Computed values

Compound, Space group, System, Theory, Result, measured
PbCl2, P2_1/m, -, r2SCAN meta-GGA, lattice parameter a 5.548 Å; b 4.514 Å; cell parameter along the c axis 7.521 Å; theoretical density 5.166 g/cc; average distance from each atom to its closest neighbor 2.894 Å; Pb–neighbour distance averaged over the 7 closest atoms 2.977 Å, "PbCl2 (orthorhombic, Pnma): density 5.98 g/cm³ (298 K)"
Sr2PdCu, R3m, -1% isotropic strain within the (11-20) plane, r2SCAN meta-GGA, lattice parameter a 4.347 Å; cell parameter along the c axis 23.19 Å; theoretical density 4.496 g/cc; average distance from each atom to its closest neighbor 2.840 Å; shortest Pd nearest-neighbour distance 2.513 Å; longest Pd bond length in the first coordination shell 2.523 Å, -